Q: What does RPBE give for LaNiBN (space group P4/nmm, tetragonal)?
A: The density of states within about 0.2 eV of the Fermi level is 0.455 states/eV per atom.

Q: What does PBEsol give for B1 ScSe (001) (10.9 Å film)?
A: The density of states within about 0.2 eV of the Fermi level is 0.654 states/eV per atom.

Task: estimate the r²SCAN result for Ru2CoSn (space group Fm-3m, cubic).
Answer: density of states within about 0.2 eV of the Fermi level 0.768 states/eV per atom, mean Fermi velocity 3.666 10⁵ m/s, spin polarisation near the Fermi level -60.30 % and largest spin moment on one atom 2.406 μB

Task: estimate the PBEsol result for rock salt HfN (001) (space group Fm-3m, cubic) (13.6 Å film).
Answer: density of states within about 0.2 eV of the Fermi level 0.269 states/eV per atom

Task: estimate the r²SCAN result for Ta2N (10-10) (space group P-3m1, trigonal) (13.4 Å film).
Answer: density of states within about 0.2 eV of the Fermi level 0.541 states/eV per atom

Q: What does PBE give for the (100) surface of Zr2Au (space group I4/mmm) (8.3 Å film)?
A: The density of states within about 0.2 eV of the Fermi level is 1.041 states/eV per atom.

Q: What does PBE give for the (100) surface of Hf4ZrC5 (space group C2/m) (18.9 Å film)?
A: The density of states within about 0.2 eV of the Fermi level is 0.329 states/eV per atom.

Task: estimate the PBE result for In2GaAs2Sb (space group P3m1, trigonal).
Answer: density of states within about 0.2 eV of the Fermi level 0.076 states/eV per atom

Q: What does optB86b-vdW give for AlZr (11-20) (space group P-6m2, hexagonal) (9.2 Å film)?
A: The density of states within about 0.2 eV of the Fermi level is 0.808 states/eV per atom.

Task: estimate the PBEsol result for HfTaCrN3 (010) (space group Imm2, orthorhombic) (6.5 Å film).
Answer: density of states within about 0.2 eV of the Fermi level 0.399 states/eV per atom, spin polarisation near the Fermi level -17.08 % and largest spin moment on one atom 2.643 μB

Task: estimate the PBE result for Au2InSb (space group P21/m) (remark: doubtful).
Answer: density of states within about 0.2 eV of the Fermi level 0.397 states/eV per atom

When Fe (Im-3m) is measured, the ordered moment is 2.22 μB (bcc, for Fe, polarised neutron diffraction).
Task: estimate the r²SCAN result for bcc Fe (space group Im-3m, cubic).
Answer: density of states within about 0.2 eV of the Fermi level 0.716 states/eV per atom, mean Fermi velocity 4.519 10⁵ m/s, spin polarisation near the Fermi level -66.00 % and largest spin moment on one atom 2.785 μB

Q: What does vdW-DF-cx give for a two-dimensional crystal of TiOBr (space group Pmmn, orthorhombic) (1 layer)?
A: The density of states within about 0.2 eV of the Fermi level is 0.509 states/eV per atom.

Q: What does PBEsol give for KIn3 (110) (space group Fm-3m, cubic) (5.4 Å film) (remark: doubtful)?
A: The density of states within about 0.2 eV of the Fermi level is 0.452 states/eV per atom.

Q: What does PBEsol give for the (010) surface of Pd5PtGe3 (space group Amm2) (17.3 Å film)?
A: The density of states within about 0.2 eV of the Fermi level is 0.265 states/eV per atom.

In experiments on CrTe (P63/mmc), the ordered moment is 2.45 μB (NiAs type, for Cr).
Task: estimate the PBEsol result for NiAs-type CrTe.
Answer: density of states within about 0.2 eV of the Fermi level 0.728 states/eV per atom, spin polarisation near the Fermi level 38.77 % and largest spin moment on one atom 3.023 μB

Q: What does PBE give for AgPdAl2 (110) (space group Fm-3m, cubic) (6.6 Å film)?
A: The density of states within about 0.2 eV of the Fermi level is 0.382 states/eV per atom.

Q: What does vdW-DF-C09 give for Pd (110) (16.4 Å film)?
A: The density of states within about 0.2 eV of the Fermi level is 2.192 states/eV per atom.

Q: What does LDA give for the (010) surface of Pt2Mo-type VNi2 (space group Immm) (7.0 Å film)?
A: The density of states within about 0.2 eV of the Fermi level is 1.224 states/eV per atom.

Task: estimate the LDA result for ordered Zr0.5Ti0.5N (space group P-6m2, hexagonal).
Answer: density of states within about 0.2 eV of the Fermi level 0.290 states/eV per atom

Q: What does PBE give for BaNi2As2 (space group C2/m, monoclinic)?
A: The density of states within about 0.2 eV of the Fermi level is 0.693 states/eV per atom.

Task: estimate the PBEsol result for AgPd2AuSn2 (10-10) (space group P-3m1, trigonal) (16.1 Å film) (remark: doubtful: the cells may differ in a second way, such as a distortion that only some of them made, so their differences needn't come from the stated change).
Answer: density of states within about 0.2 eV of the Fermi level 0.347 states/eV per atom

Task: estimate the PBE result for Co2ZrSi2 (100) (space group I4/mmm, tetragonal) (5.6 Å film).
Answer: density of states within about 0.2 eV of the Fermi level 1.070 states/eV per atom

Q: What does vdW-DF-cx give for C54 TiSi2 (space group Fddd, orthorhombic)?
A: The density of states within about 0.2 eV of the Fermi level is 0.364 states/eV per atom.